Simulation summary

When the etch reaction SrF2(s) + HNMe2(g) → SrF(NMe2)(g) + HF(g) of bulk SrF2 (Fm-3m) is calculated with HSE06-D3(BJ)//r²SCAN+rVV10 (remark: only r2SCAN+rVV10 has a lab check's verdict), the overall reaction energy per atom removed is 6.21 eV. When the reaction Y* + 3 F* + Al(CH3)3(g) → YF2(CH3)(g) + AlF(CH3)2(g) at the added Y atom (originally bonded to 6 F) on YF₃(010) slab with one more YF₃ unit (periodic surface cell, 1.66 nm² in area) is calculated with r²SCAN+rVV10 (remark: this method missed its lab check on which materials etch), the overall reaction energy per atom removed is 4.05 eV. When the reaction Hf* + 4 F* + 2 H(Me2amd)(g) → Hf vacancy + HfF2(Me2amd)2(g) + 2 HF(g) (Me2amd = N,N'-dimethylacetamidinate) at a top Hf atom (originally bonded to 6 F; already out on the surface, 6.3 Å from its lattice site) on fluorine-terminated m-HfO₂(-111) with a F surface density of 18.3 nm⁻² (after surface restructuring, in a cell of 1.31 nm²) is calculated with HSE06-D3(BJ)//r²SCAN+rVV10 (remark: r2SCAN+rVV10 missed its lab check on which materials etch; the surface has many rebuilt forms, and lower ones may exist; the surface is metastable, as it has a lower form), the overall reaction energy per atom removed is 2.99 eV. We ran HSE06-D3(BJ)//r²SCAN+rVV10 on the reaction La* + 3 Cl* + dmpe(g) → La vacancy + LaCl3(dmpe)(g) (dmpe = 1,2-bis(dimethylphosphino)ethane) at a top La atom (originally bonded to 8 Cl) on LaCl₃(10-10) (periodic surface cell, 1.96 nm² in area) (remark: not checked against measurements) and found that its overall reaction energy per atom removed is 3.00 eV. When the reaction Fe* + 3 F* + 2 Sn(acac)2(g) → Fe vacancy + FeF(acac)2(g) + 2 SnF(acac)(g) at a top Fe atom (originally bonded to 5 F) on FeF3(01-12) at its fivefold site (1.33 nm² cell) is calculated with rev-vdW-DF2//r²SCAN+rVV10 (remark: r2SCAN+rVV10 missed its lab check on which materials etch), the overall reaction energy per atom removed is 2.40 eV. We ran ωB97M-V//r²SCAN+rVV10 on the etch reaction InF3(s) + 2 PEt3(g) → InF3(PEt3)2(g) of bulk InF₃ crystal (R-3c) (remark: only r2SCAN+rVV10 has a lab check's verdict) and found that its overall reaction energy per atom removed is 0.57 eV. When the reaction Sn* + 4 F* + 3 Hacnac(g) → Sn vacancy + SnF(acnac)3(g) + 3 HF(g) (acnac = 4-iminopent-2-en-2-olate) at a top Sn atom (originally bonded to 5 O and 1 F) on fluorinated rutile SnO₂(110) surface with F coverage of 9.3 nm⁻² (periodic surface cell, 1.29 nm² in area) is calculated with RPBE//r²SCAN+rVV10 (remark: r2SCAN+rVV10 missed its lab check on which materials etch; sensitive to the slab's thickness), the overall reaction energy per atom removed is 3.62 eV. We ran HSE06-D3(BJ)//r²SCAN+rVV10 on the reaction Ni* + 2 HCl(g) + 2 pyridine(g) → Ni vacancy holding 2 H + NiCl2(py)2(g) (py = pyridine) at a top Ni atom (originally bonded to 5 O) on bare NiO(100) surface (periodic surface cell, 1.38 nm² in area) (remark: not checked against measurements; a structure isn't fully relaxed; another spin state is close in energy) and found that its overall reaction energy per atom removed is -1.92 eV. When the reaction Ag* + Cl* + Hhfac(g) → Ag vacancy + Ag(hfac)(g) + HCl(g) at a top Ag atom (originally bonded to 4 Cl) on AgCl(100) (periodic surface cell, 1.81 nm² in area) is calculated with r²SCAN+rVV10 (remark: this method missed its lab check on which materials etch; the whole slab distorted, so it may not be the real surface), the overall reaction energy per atom removed is 3.38 eV. We ran rev-vdW-DF2//r²SCAN+rVV10 on the reaction Cu* + Cl* + iPrOH(g) → Cu vacancy + Cu(OiPr)(g) + HCl(g) at a top Cu atom (originally bonded to 3 Cl) on CuCl(110) (periodic surface cell, 1.60 nm² in area) (remark: r2SCAN+rVV10 missed its lab check on which materials etch; the whole slab distorted, so it may not be the real surface) and found that its overall reaction energy per atom removed is 3.71 eV. We ran HSE06-D3(BJ)//r²SCAN+rVV10 on the etch reaction ZnCl2(s) + H2O(g) → ZnCl(OH)(g) + HCl(g) of bulk ZnCl₂ crystal (Pna21) (remark: only r2SCAN+rVV10 has a lab check's verdict) and found that its overall reaction energy per atom removed is 2.64 eV. We ran HSE06-D3(BJ)//r²SCAN+rVV10 on the reaction Al* + 3 F* + 2 HI(g) → Al vacancy + AlFI2(g) + 2 HF(g) at a top Al atom (originally bonded to 5 F) on alpha-AlF₃(11-20) (periodic surface cell, 1.39 nm² in area) (remark: r2SCAN+rVV10 missed its lab check on which materials etch) and found that its overall reaction energy per atom removed is 4.32 eV. We ran r²SCAN+rVV10 on the reaction Hf* + 4 F* + 4 SiBr4(g) → Hf vacancy + HfBr4(g) + 4 SiFBr3(g) at a top Hf atom (originally bonded to 6 F) on HfOF₂ (amorphous) (periodic surface cell, 1.39 nm² in area) (remark: this method missed its lab check on which materials etch; one site of one small amorphous model) and found that its overall reaction energy per atom removed is 1.51 eV. We ran RPBE//r²SCAN+rVV10 on the reaction Zr* + 4 F* + 2 H2O(g) → Zr vacancy + ZrF2(OH)2(g) + 2 HF(g) at a top Zr atom (originally bonded to 6 F) on β-ZrF4(100) (1.54 nm² cell) (remark: r2SCAN+rVV10 missed its lab check on which materials etch) and found that its overall reaction energy per atom removed is 1.81 eV. We ran HSE06-D3(BJ)//r²SCAN+rVV10 on the etch reaction MnCl2(s) + 2 HI(g) → MnI2(g) + 2 HCl(g) of bulk MnCl₂ crystal (R-3m) (remark: only r2SCAN+rVV10 has a lab check's verdict) and found that its overall reaction energy per atom removed is 2.09 eV. We ran rev-vdW-DF2//r²SCAN+rVV10 on the reaction In* + 3 F* + 3 SiI4(g) → In vacancy + InI3(g) + 3 SiFI3(g) at a top In atom (originally bonded to 3 O and 3 F) on fluorinated In₂O₃(111) surface of the bixbyite phase at a F coverage of 3.4 nm⁻² (periodic surface cell, 1.78 nm² in area) (remark: r2SCAN+rVV10 missed its lab check on which materials etch) and found that its overall reaction energy per atom removed is 1.27 eV. When the reaction Y* + 3 CH3OH(g) → Y vacancy holding 3 H + Y(OCH3)3(g) at a top Y atom (originally bonded to 5 O) on bare bixbyite Y₂O₃(111) surface (periodic surface cell, 1.94 nm² in area) is calculated with HSE06-D3(BJ)//r²SCAN+rVV10 (remark: r2SCAN+rVV10 missed its lab check on which materials etch), the overall reaction energy per atom removed is 1.57 eV. We ran RPBE//r²SCAN+rVV10 on the etch reaction CoF2(s) + 2 Hacac(g) → Co(acac)2(g) + 2 HF(g) of bulk CoF₂ crystal (P42/mnm) (remark: only r2SCAN+rVV10 has a lab check's verdict; another spin state is close in energy) and found that its overall reaction energy per atom removed is 0.46 eV. We ran rev-vdW-DF2//r²SCAN+rVV10 on the reaction Ga* + 3 F* + 2 SiBr4(g) → Ga vacancy + GaFBr2(g) + 2 SiFBr3(g) at a top Ga atom (originally bonded to 6 F) on GaF₃(01-12) surface at a six-coordinate site (periodic surface cell, 2.01 nm² in area) (remark: r2SCAN+rVV10 missed its lab check on which materials etch) and found that its overall reaction energy per atom removed is 1.60 eV. When the etch reaction MgCl2(s) + 2 SMe2(g) → MgCl2(SMe2)2(g) of bulk MgCl₂ crystal (R-3m) is calculated with ωB97M-V//r²SCAN+rVV10 (remark: only r2SCAN+rVV10 has a lab check's verdict), the overall reaction energy per atom removed is 0.83 eV. When the reaction Zr* + 4 F* + 3 Hhfac(g) → Zr vacancy + ZrF(hfac)3(g) + 3 HF(g) at a top Zr atom (originally bonded to 6 F) on amorphous ZrF4 (1.39 nm² cell) is calculated with ωB97M-V//r²SCAN+rVV10 (remark: r2SCAN+rVV10 missed its lab check on which materials etch; one site of one small amorphous model), the overall reaction energy per atom removed is 2.34 eV. We ran rev-vdW-DF2//r²SCAN+rVV10 on the etch reaction CuCl2(s) + 2 CH3COOH(g) → Cu(CH3COO)2(g) + 2 HCl(g) of bulk CuCl₂ crystal (C2/m) (remark: only r2SCAN+rVV10 has a lab check's verdict) and found that its overall reaction energy per atom removed is 1.84 eV. When the etch reaction CaF2(s) + 2 CH3OH(g) → Ca(OCH3)2(g) + 2 HF(g) of bulk CaF₂ crystal (Fm-3m) is calculated with RPBE//r²SCAN+rVV10 (remark: only r2SCAN+rVV10 has a lab check's verdict), the overall reaction energy per atom removed is 4.57 eV. We ran r²SCAN+rVV10 on the reaction Ti* + 4 F* + NH3(g) → Ti vacancy + TiF4(NH3)(g) at a top Ti atom (originally bonded to 4 O and 2 F) on fluorinated anatase TiO2(101), with 10.3 F per nm² (1.16 nm² cell) (remark: not checked against measurements) and found that its overall reaction energy per atom removed is 2.69 eV.